Compound	Space group	Functional	Atomic volume [Å³ per atom]
Na2MgZnAs2	#115	r²SCAN	21.6